First-principles data

Task: estimate the rev-vdW-DF2 with spin-orbit coupling result for AbC/AbC-stacked ZrSSe over HfSe2 (S, Zr and Se planes from the bottom up) (atomic planes listed from the bottom, A/B/C for anions, layers strained to share one in-plane unit cell) (remark: not checked against measurements; rough, as the gap is nearly or fully closed).
Answer: VBM at Γ relative to the vacuum level above -5.507 eV, fraction of the VBM state localized on layer 1 from the bottom 99 %, fraction of the VBM state localized on layer 2 from the bottom 1 %, conduction band minimum at M relative to the top vacuum level -5.382 eV, share of the CBM partial charge density in layer 1 from the bottom 11 % and share of the CBM partial charge density in layer 2 from the bottom 89 %